1. AuHTe (P-1), neutral vacant hydrogen site (Va(H)), 36-atom cell, from the pure elements: r2SCAN+D3(BJ) formation energy 1.2 eV
2. Sr2Ir3AgSn4 (P-4m2), Cu substituting for Ag, 1 in 4: r2SCAN+SOC (remark: doubtful: it includes the strain energy of another functional's geometry) substitution energy -0.1 eV
3. Ca6OSn2 (Fm-3m), (111) slab, 5.6 Å film: HSE06 calculated band gap 0.0 eV
4. chalcopyrite AlCuSe2, indium atom occupying an aluminum lattice site (In(Al)), 1 in 8: LDA (remark: doubtful: it includes the strain energy of another functional's geometry) substitution energy 1.0 eV
5. PdPb4 (Ccce): PET-OMAD-S (machine-learned potential) volume 27 Å³/atom
6. AlCu2Ti (P4mm), neutral vacant aluminum site (Va(Al)) (site 2 of 3), 48-atom cell: SOGGA density of states within about 0.4 eV of the Fermi level 0.484 states/eV per atom
7. Se6VZr2 (R-3): BEEF-vdW net magnetic moment 0.1 μB/atom
8. Zr2TiN2 (C2/m), (010) surface, 6.9 Å film: r²SCAN surface energy 1.7 J/m2